DFT results

## LuBiO$_{4}$ (P2/c), (001)-oriented surface, film 10.8 angstroms in thickness
PBEsol results
electron affinity: 6.35 eV

## V$_{8}$Mo (I4/mmm), (101)-oriented surface, film 11.3 angstroms in thickness
r²SCAN results
work function: 3.88 eV

## SrCaSiO$_{4}$ (P2$_{1}$/m), substitutional aluminum impurity at the silicon site (AlSi), 1 of 4 replaced
HSE06 results
lattice constant a: 5.532 Å
lattice constant b: 5.676 Å
lattice constant c: 6.723 Å
mean distance from the doped site to its 4 nearest neighbours: 1.754 Å
change in volume per atom: 2.065 %

## Ta$_{12}$Cr (R-3m), (10-11)-oriented surface, film 4.6 angstroms in thickness
r2SCAN+SOC results
remark: doubtful: it includes the strain energy of another functional's geometry
surface energy: 2.61 J/m²